rev-vdW-DF2 run on WNbCN (Pmm2), +2.25% [001]/[010] shear strain finished: density of electronic states g(E) within roughly 0.2 eV on either side of the Fermi level = 0.116 states/eV per atom
r2SCAN meta-GGA run on bcc W finished: density of electronic states g(E) within roughly 0.2 eV on either side of the Fermi level = 0.396 states/eV per atom, average Fermi velocity = 8.706 10⁵ m/s
LDA+SOC run on Sb (Pm-3m) (remark: doubtful) finished: density of electronic states g(E) within roughly 0.2 eV on either side of the Fermi level = 0.520 states/eV per atom
GGA-PBEsol run on InVC2 (P3m1), -2% uniaxial strain along [0001] (remark: doubtful) finished: density of electronic states g(E) within roughly 0.2 eV on either side of the Fermi level = 0.299 states/eV per atom
PW91 run on ZrSi2 (Fddd), +3% isotropic strain within the (001) plane finished: density of electronic states g(E) within roughly 0.2 eV on either side of the Fermi level = 0.347 states/eV per atom
AM05 run on β-MnSe (remark: not the ground state) finished: density of electronic states g(E) within roughly 0.2 eV on either side of the Fermi level = 0.252 states/eV per atom, average Fermi velocity = 1.771 10⁵ m/s, spin polarization around the Fermi energy = -31.53 %, maximum local spin moment = 4.552 Bohr magnetons
GGA-PBEsol run on WN (P63/mmc) finished: density of electronic states g(E) within roughly 0.2 eV on either side of the Fermi level = 0.390 states/eV per atom, average Fermi velocity = 8.187 10⁵ m/s
SCAN run on Pd2CaGe2 (I4/mmm) finished: density of electronic states g(E) within roughly 0.2 eV on either side of the Fermi level = 0.489 states/eV per atom
WC run on Pt3NiGe2Si2 (Pm), +4.5% shear strain between [010] and [100] finished: density of electronic states g(E) within roughly 0.2 eV on either side of the Fermi level = 0.285 states/eV per atom
vdW-DF run on Zr2CSi (Pmmn) finished: density of electronic states g(E) within roughly 0.2 eV on either side of the Fermi level = 0.281 states/eV per atom
GGA-PBEsol run on TaTiRu2 (P4/mmm) (remark: doubtful) finished: density of electronic states g(E) within roughly 0.2 eV on either side of the Fermi level = 0.854 states/eV per atom
GGA-PBE run on Ge3Sn (P-4m2) finished: density of electronic states g(E) within roughly 0.2 eV on either side of the Fermi level = 0.064 states/eV per atom, arithmetic mean of the Voigt and Reuss shear moduli = 33.97 GPa, E_Hill = 83.65 GPa, C11 = 100.1 GPa, C12 = 20.04 GPa, C13 = 35.19 GPa